First-principles data

crystal & case & theory & remark & E_seg at the most stable site vs. the same site type in bulk MoSi₂ (negative if bound) [eV] \\
\hline
C11b MoSi₂ bicrystal with Zn-for-Mo substitution at its (112)[1-10] symmetric tilt boundary & solute coverage 1.22 atoms/nm² & r2SCAN & not checked against measurements & -1.08 \\